1. the reaction Ta(CO)2* → Ta(CO)* + CO* on Al-terminated Al3Ta(110): harmonic transition-state theory on RPBE//rev-vdW-DF2 log10 k$_{fwd}$ (s⁻¹) at 200 °C -2.5, log10 k$_{fwd}$ (s⁻¹) at 300 °C 0.1, log10 k$_{fwd}$ (s⁻¹) at 400 °C 2.0, common logarithm of the rate constant of the back reaction in s⁻¹ per site, at 300 °C and unit coverages 12.2
2. the reaction Sc(CH3NC(CH3)NCH2)* → Sc* + CH3NC(CH3)NCH2* on Al/Sc-terminated Al3Sc(111) precovered with 12.1 N per nm², 1.16 nm² cell: harmonic transition-state theory on rev-vdW-DF2 (remark: this method missed its lab check on clean surfaces' barriers; the surface itself rearranges; the layer rearranges into a lower form than its reference; the layer has a lower arrangement that the search missed; counts from the reactant's rearranged layer; the top may be too high, as its layer is in a higher form than the reactant's; may include a further rebuilding of the surface; only an estimate, as no saddle converged) log10 k$_{fwd}$ (s⁻¹) at 200 °C -4.7, log10 k$_{fwd}$ (s⁻¹) at 300 °C -1.6, log10 k$_{fwd}$ (s⁻¹) at 400 °C 0.6
3. dissociation of adsorbed SiCl$_3$CH$_3$ to adsorbed CH$_3$ and SiCl$_3$ on Si-terminated TiSi(210) (lattice constants b < c < a): harmonic transition-state theory on optB88-vdW//rev-vdW-DF2 (remark: the same calculation in rev-vdW-DF2 missed its lab check on barriers; a lower path, on which other bonds change too, may exist) log10 k$_{fwd}$ (s⁻¹) at 200 °C -8.9, log10 k$_{fwd}$ (s⁻¹) at 300 °C -5.2, log10 k$_{fwd}$ (s⁻¹) at 400 °C -2.6, common logarithm of the rate constant of the back reaction in s⁻¹ per site, at 300 °C and unit coverages -8.7, log10 of the probability of reaction per surface impingement from the gas at 300 °C -15.6
4. the reaction HCOOH* + F* → HCOO* + HF* on Mo(110) precovered with 10.7 F per nm², 1.12 nm² cell: harmonic transition-state theory on optB88-vdW//rev-vdW-DF2 (remark: the same calculation in rev-vdW-DF2 missed its lab check on clean surfaces' barriers; the layer rearranges into a higher form than its reference, and a lower one may exist; the layer has a lower arrangement that the search missed) log10(k$_f$/s⁻¹) at 200 °C, per site at unit coverages 7.7, log10(k$_f$/s⁻¹) at 300 °C, per site at unit coverages 8.5, log10(k$_f$/s⁻¹) at 400 °C, per site at unit coverages 9.1
5. reaction Ta(NH3)Cp(CO)2* → TaCp(CO)2* + NH3* on N-terminated ε-TaN(10-11): harmonic transition-state theory on rev-vdW-DF2 (remark: this method missed its lab check on barriers; a bond is so stretched that an adsorbate may be little more than its pieces; a pose with a barely broken bond is lower; the barrier may be far too high, as the path may not begin at the reactant's lowest pose; only an estimate, as no saddle converged) log10 k$_{fwd}$ (s⁻¹) at 200 °C 11.2, log10 k$_{fwd}$ (s⁻¹) at 300 °C 11.6, log10 k$_{fwd}$ (s⁻¹) at 400 °C 12.0
6. the reaction Al(C2H5)3* → Al(C2H5)2* + C2H5* on Al-terminated γ-TiAl(110): harmonic transition-state theory on optB88-vdW//rev-vdW-DF2 (remark: the same calculation in rev-vdW-DF2 missed its lab check on barriers; it probably has a faster way to split; a reactant or product has no intact minimum) log10 k$_{fwd}$ (s⁻¹) at 200 °C 12.5, log10 k$_{fwd}$ (s⁻¹) at 300 °C 12.5, log10 k$_{fwd}$ (s⁻¹) at 400 °C 12.6, log10 of the probability of reaction per surface impingement from the gas at 300 °C 0.0
7. reaction Ru(C2H5)Cp(CO)2* → Ru(cyclo[CCHCHCHCH])(C2H5)(CO)2* + H* on Ru(10-11): harmonic transition-state theory on rev-vdW-DF2 (remark: this method missed its lab check on barriers) log10 k$_{fwd}$ (s⁻¹) at 200 °C 11.4, log10 k$_{fwd}$ (s⁻¹) at 300 °C 11.6, log10 k$_{fwd}$ (s⁻¹) at 400 °C 11.8, log10 of the probability of reaction per surface impingement from the gas at 300 °C 0.0
8. reaction SiN(CH3)2* → N(CH3)2* + Si* on Si-terminated C54-TiSi2(111): harmonic transition-state theory on optB88-vdW//rev-vdW-DF2 (remark: the same calculation in rev-vdW-DF2 missed its lab check on barriers; the surface itself rearranges) log10 k$_{fwd}$ (s⁻¹) at 200 °C 8.1, log10 k$_{fwd}$ (s⁻¹) at 300 °C 8.8, log10 k$_{fwd}$ (s⁻¹) at 400 °C 9.3, common logarithm of the rate constant of the back reaction in s⁻¹ per site, at 300 °C and unit coverages 8.5
9. step in which adsorbed NbF$_5$ and adsorbed SiH$_3$ react to give adsorbed NbF$_4$ and adsorbed SiH$_3$F on Si-terminated NbSi$_2$(10$\bar{1}$2): harmonic transition-state theory on optB88-vdW//rev-vdW-DF2 (remark: the same calculation in rev-vdW-DF2 missed its lab check on barriers; the saddle is only one stage's, and another may be higher; a lower path, on which other bonds change too, may exist; DFT didn't follow the whole path) log10(k$_f$/s⁻¹) at 200 °C, per site at unit coverages 4.2, log10(k$_f$/s⁻¹) at 300 °C, per site at unit coverages 5.8, log10(k$_f$/s⁻¹) at 400 °C, per site at unit coverages 6.9, common logarithm of the rate constant of the back reaction in s⁻¹ per site, at 300 °C and unit coverages 0.7
10. SiClF* dissociation to SiCl* + F* on Si-terminated RhSi(011), a MnP-type structure indexed with b < a < c: harmonic transition-state theory on RPBE//rev-vdW-DF2 log10 k$_{fwd}$ (s⁻¹) at 200 °C 8.0, log10 k$_{fwd}$ (s⁻¹) at 300 °C 8.8, log10 k$_{fwd}$ (s⁻¹) at 400 °C 9.4, common logarithm of the rate constant of the back reaction in s⁻¹ per site, at 300 °C and unit coverages 6.8
11. H transfer from adsorbed CH$_3$CH$_2$CH to the Ni/Si-terminated NiSi(010) surface (unit cell with b < a < c) to give CH$_3$CH$_2$C* and H*: harmonic transition-state theory on r²SCAN+rVV10//rev-vdW-DF2 (remark: the same calculation in rev-vdW-DF2 missed its lab check on barriers) log10 k$_{fwd}$ (s⁻¹) at 200 °C 4.7, log10 k$_{fwd}$ (s⁻¹) at 300 °C 6.1, log10 k$_{fwd}$ (s⁻¹) at 400 °C 7.2, common logarithm of the rate constant of the back reaction in s⁻¹ per site, at 300 °C and unit coverages 6.7
12. transfer of CH$_3$C(CH$_2$)(CH$_3$)N from adsorbed Ta(CH$_3$C(CH$_2$)(CH$_3$)N) onto the Si-terminated TaSi$_2$(10$\bar{1}$2) surface leaving Ta as an adatom: harmonic transition-state theory on optB88-vdW//rev-vdW-DF2 (remark: the same calculation in rev-vdW-DF2 missed its lab check on barriers; the saddle has no imaginary mode on a rigid slab; the surface itself rearranges) log10 k$_{fwd}$ (s⁻¹) at 200 °C -3.7, log10 k$_{fwd}$ (s⁻¹) at 300 °C -0.9, log10 k$_{fwd}$ (s⁻¹) at 400 °C 1.0, common logarithm of the rate constant of the back reaction in s⁻¹ per site, at 300 °C and unit coverages 3.5
13. Mo(HCl)(NH)Cl$_2$* → Mo(NH)Cl$_2$* + HCl* on the Mo/N-terminated β-Mo$_2$N(001) surface: harmonic transition-state theory on RPBE//rev-vdW-DF2 log10 k$_{fwd}$ (s⁻¹) at 200 °C 13.0, log10 k$_{fwd}$ (s⁻¹) at 300 °C 13.1, log10 k$_{fwd}$ (s⁻¹) at 400 °C 13.1, common logarithm of the rate constant of the back reaction in s⁻¹ per site, at 300 °C and unit coverages 10.5
14. loss of one Cl atom from adsorbed Al(CH$_3$)$_2$Cl$_2$ to the surface, forming Al(CH$_3$)$_2$Cl* and Cl*, on Al-terminated CuAl$_2$(001) (θ phase): harmonic transition-state theory on RPBE//rev-vdW-DF2 log10 k$_{fwd}$ (s⁻¹) at 200 °C 10.9, log10 k$_{fwd}$ (s⁻¹) at 300 °C 11.2, log10 k$_{fwd}$ (s⁻¹) at 400 °C 11.4, common logarithm of the rate constant of the back reaction in s⁻¹ per site, at 300 °C and unit coverages 9.4
15. dissociation of adsorbed CH$_3$C(CH)NH$_2$ into adsorbed CH$_3$C(C)NH$_2$ and H on Rh(111): harmonic transition-state theory on optB88-vdW//rev-vdW-DF2 (remark: the same calculation in rev-vdW-DF2 missed its lab check on barriers) log10 k$_{fwd}$ (s⁻¹) at 200 °C 9.2, log10 k$_{fwd}$ (s⁻¹) at 300 °C 9.9, log10 k$_{fwd}$ (s⁻¹) at 400 °C 10.4, common logarithm of the rate constant of the back reaction in s⁻¹ per site, at 300 °C and unit coverages 8.1
16. the reaction CH3O* → CH3* + O* on Si-terminated CoSi2(111): harmonic transition-state theory on rev-vdW-DF2 (remark: this method missed its lab check on barriers) log10 k$_{fwd}$ (s⁻¹) at 200 °C -6.3, log10 k$_{fwd}$ (s⁻¹) at 300 °C -3.0, log10 k$_{fwd}$ (s⁻¹) at 400 °C -0.6, common logarithm of the rate constant of the back reaction in s⁻¹ per site, at 300 °C and unit coverages -5.6
17. dissociation of adsorbed CH$_2$CH$_2$CH$_2$C into adsorbed CHCH$_2$CH$_2$C and H on Ir(211): harmonic transition-state theory on RPBE//rev-vdW-DF2 log10 k$_{fwd}$ (s⁻¹) at 200 °C 8.8, log10 k$_{fwd}$ (s⁻¹) at 300 °C 9.6, log10 k$_{fwd}$ (s⁻¹) at 400 °C 10.1, common logarithm of the rate constant of the back reaction in s⁻¹ per site, at 300 °C and unit coverages 7.3
18. dissociation of adsorbed CH$_3$ into adsorbed CH$_2$ and H on Co(0001): harmonic transition-state theory on rev-vdW-DF2 (remark: this method missed its lab check on barriers) log10 k$_{fwd}$ (s⁻¹) at 200 °C 7.7, log10 k$_{fwd}$ (s⁻¹) at 300 °C 8.7, log10 k$_{fwd}$ (s⁻¹) at 400 °C 9.4, common logarithm of the rate constant of the back reaction in s⁻¹ per site, at 300 °C and unit coverages 8.6
19. AlClF$_2$* → AlF$_2$* + Cl* on Al/Rh-terminated RhAl(110): harmonic transition-state theory on rev-vdW-DF2 (remark: this method missed its lab check on barriers) log10 k$_{fwd}$ (s⁻¹) at 200 °C 10.3, log10 k$_{fwd}$ (s⁻¹) at 300 °C 10.7, log10 k$_{fwd}$ (s⁻¹) at 400 °C 11.0, common logarithm of the rate constant of the back reaction in s⁻¹ per site, at 300 °C and unit coverages 9.5, log10 of the probability of reaction per surface impingement from the gas at 300 °C 0.0
20. process Al(Me-amd)(C$_2$H$_5$)$_2$_ad → Al(Me-amd)(C$_2$H$_5$)_ad + C$_2$H$_5$_ad on the Al/Ir-terminated IrAl(110) slab, Me-amd: N,N'-dimethylacetamidinate: harmonic transition-state theory on r²SCAN+rVV10//rev-vdW-DF2 (remark: the same calculation in rev-vdW-DF2 missed its lab check on barriers) log10 k$_{fwd}$ (s⁻¹) at 200 °C 12.7, log10 k$_{fwd}$ (s⁻¹) at 300 °C 12.7, log10 k$_{fwd}$ (s⁻¹) at 400 °C 12.8, common logarithm of the rate constant of the back reaction in s⁻¹ per site, at 300 °C and unit coverages 7.1, log10 of the probability of reaction per surface impingement from the gas at 300 °C 0.0
21. Ti(NH$_2$)Br$_2$* → Ti(NH)Br$_2$* + H* on N/Ti-terminated TiN(100): harmonic transition-state theory on r²SCAN+rVV10//rev-vdW-DF2 (remark: the same calculation in rev-vdW-DF2 missed its lab check on barriers) log10 k$_{fwd}$ (s⁻¹) at 200 °C 3.6, log10 k$_{fwd}$ (s⁻¹) at 300 °C 5.2, log10 k$_{fwd}$ (s⁻¹) at 400 °C 6.3, common logarithm of the rate constant of the back reaction in s⁻¹ per site, at 300 °C and unit coverages 5.8
22. reaction MoCp2* → Mo(Cp)* + (Cp)* on Si-terminated tetragonal MoSi2(112): harmonic transition-state theory on rev-vdW-DF2 (remark: this method missed its lab check on barriers; the saddle is mainly another motion than the bond's breaking) log10 k$_{fwd}$ (s⁻¹) at 200 °C 9.7, log10 k$_{fwd}$ (s⁻¹) at 300 °C 10.3, log10 k$_{fwd}$ (s⁻¹) at 400 °C 10.8
23. decomposition of adsorbed CH$_2$C to adsorbed CH$_2$ and adsorbed atomic carbon on Si-terminated Mo$_3$Si(110): harmonic transition-state theory on r²SCAN+rVV10//rev-vdW-DF2 (remark: the same calculation in rev-vdW-DF2 missed its lab check on barriers) log10 k$_{fwd}$ (s⁻¹) at 200 °C -5.5, log10 k$_{fwd}$ (s⁻¹) at 300 °C -2.2, log10 k$_{fwd}$ (s⁻¹) at 400 °C 0.1, common logarithm of the rate constant of the back reaction in s⁻¹ per site, at 300 °C and unit coverages 7.2
24. dissociation of adsorbed CH$_2$CHCCH into adsorbed CHCHCCH and H on Cu(111): harmonic transition-state theory on RPBE//rev-vdW-DF2 log10 k$_{fwd}$ (s⁻¹) at 200 °C -2.5, log10 k$_{fwd}$ (s⁻¹) at 300 °C 0.1, log10 k$_{fwd}$ (s⁻¹) at 400 °C 2.0, common logarithm of the rate constant of the back reaction in s⁻¹ per site, at 300 °C and unit coverages 7.3, log10 of the probability of reaction per surface impingement from the gas at 300 °C -14.2